First-principles data

Tl2PdSe2 (Pbam) by rev-vdW-DF2 => theoretical band gap 0.0 eV
iron(III) fluoride (#148) by hybrid DFT (HSE06) => theoretical band gap 5.2 eV